compound; system; method; remark; lowest unoccupied energy level of the slab relative to vacuum after the reaction step and removal of any gaseous product [eV]
amorphous SiO2 with 1.4 free OH per nm²; etch step (*O)3Si(OH) + HF(g) + HF(g) → (*O)2SiF(OH) + *OH + HF(g) (HF breaking the Si-O back bond, with a second HF as the proton's relay), at the Si that starts bonded to O at 1.62, O at 1.63, O at 1.65 and O at 1.66 Å, whose 1.66 Å bond breaks, 1.45 nm² cell; HSE06-D3(BJ)//r2SCAN+rVV10; "one patch of a glass that a learned potential made; one site of one small amorphous model; the surface is metastable, as it has a lower form"; -1.56
Si(111), with one H on each top Si atom; etch step (*Si)SiH(OH)2 + HCl(g) → *SiH + SiHCl(OH)2(g) (HCl breaking the last Si-Si back bond), 1.15 nm² cell; r2SCAN+rVV10; its k-points omit Γ, so the gap may be too wide; -3.62